r²SCAN run on orthorhombic SrCaTiO4 [Cmcm] finished: θ_D from elastic constants = 605.5 K